DFT results

We ran DFT-HSE06 on CuCoAs2O7 [P1] and found that its calculated band gap is 2.66 eV.
We ran DFT-r2SCAN on ScZn3 [Cmcm] and found that its nearest neighbours (Zn–Zn) is 2.50 Å and its nearest neighbours (Sc–Zn) is 2.83 Å.
When FeNi4Pt [Cmmm] is calculated with DFT-r2SCAN, the field gradient Vzz (Fe) is 1.75 ×10²¹ V/m² and the field gradient's asymmetry (Fe) is 0.15.
When C16H15 [P-1] is calculated with r2SCAN+rVV10 shifted to the HSE06 gap, the calculated onset above band gap is 0.00 eV, the onset of direct absorption at 10 per μm is 1.49 eV, the direct absorption at 589 nm is 0.00 per μm and the efficiency of an ideal solar cell 0.5 μm thick by direct absorption is 23.2 %.
When La<sub>3</sub>Pt<sub>7</sub>B<sub>2</sub> [R-3m, No. 166] is calculated with DFT-r2SCAN, the interband ε2 (0.5 eV) is 54, the interband ε2 (0.75 eV) is 41, the interband ε2 (1 eV) is 32, the interband ε2 (1.25 eV) is 27, the interband ε2 (1.5 eV) is 26 and the interband ε2 (2 eV) is 21.
We ran DFT-r2SCAN on TaW<sub>4</sub>Mo [P2<sub>1</sub>/m, No. 11] and found that its quadrupole coupling size (Mo) is 0.595 MHz and its highest NQR line (Mo) is 0.178 MHz.
We ran DFT-r2SCAN on Ag<sub>3</sub>Au<sub>2</sub>In<sub>2</sub> [C2/m, No. 12] and found that its width of hyperbolic range is 0.00 eV and its mean interband ε2 from 800 to 2500 nm is 39.
When CaAl<sub>2</sub>O(BO<sub>3</sub>)<sub>2</sub> [R-3c, No. 167] is calculated with DFT-r2SCAN, the hole mass (in the ab plane) is 19 m_e and the hole mass (along c) is 7.7 m_e.
We ran DFT-r2SCAN on FeNiAu [Imm2] and found that its plasma frequency is 6.26 eV, its rms Fermi velocity is 6.13 ×10⁵ m/s, its resistivity times mean free path is 10.5 ×10⁻¹⁶ Ω m², its lowest plasma frequency is 6.06 eV, its highest plasma frequency is 6.46 eV and its resistivity times mean free path along best axis is 10.2 ×10⁻¹⁶ Ω m².
We ran r2SCAN+rVV10 on ScTeBr [Pmmn, No. 59] and found that its field gradient Vzz (Sc) is 1.55 ×10²¹ V/m², its field gradient's asymmetry (Sc) is 0.02, its quadrupole coupling size (Sc) is 8.25 MHz, its highest NQR line (Sc) is 1.77 MHz, its field gradient Vzz (Te) is 5.52 ×10²¹ V/m² and its field gradient's asymmetry (Te) is 0.71.
We ran r2SCAN+rVV10 on C<sub>6</sub>H<sub>4</sub>F<sub>2</sub> [P2<sub>1</sub>/c, No. 14] and found that its formation energy is -0.35 eV per atom.
We ran r2SCAN+U+rVV10 on CsMgTiBr<sub>6</sub> [C2, No. 5] and found that its field gradient Vzz (Cs) is -6.55 ×10²¹ V/m², its field gradient's asymmetry (Cs) is 0.03, its quadrupole coupling size (Cs) is 0.543 MHz, its highest NQR line (Cs) is 0.116 MHz, its field gradient Vzz (Mg) is 0.091 ×10²¹ V/m² and its field gradient's asymmetry (Mg) is 0.94.
We ran r2SCAN+rVV10 on Rb<sub>3</sub>Ag<sub>2</sub>MgBr<sub>9</sub> [P-3m1, No. 164] and found that its states at the Fermi level per eV per atom of its element (Ag 4d) is 0.42 and its states at the Fermi level per eV per atom of its element (Br 4p) is 0.24.
When C12H24N2O6S2V [P1] is calculated with r2SCAN+rVV10, the elastic constant (C11) is 29.4 GPa, the elastic constant (C12) is 16.0 GPa, the elastic constant (C13) is 4.3 GPa, the elastic constant (C22) is 41.6 GPa, the elastic constant (C23) is 6.4 GPa and the elastic constant (C33) is 23.4 GPa.
When YScMg2 [Fm-3m] is calculated with DFT-r2SCAN, the permittivity at 633 nm (ε1) is -4.0 and the permittivity at 633 nm (ε2) is 15.
We ran DFT-r2SCAN on Ba<sub>2</sub>VO<sub>3</sub>(PO<sub>4</sub>) [Cm, No. 8] and found that its electrons per atom (filled shells, O 2p) is 5.0 and its band centre from the valence band top (filled shells, O 2p) is -2.16 eV.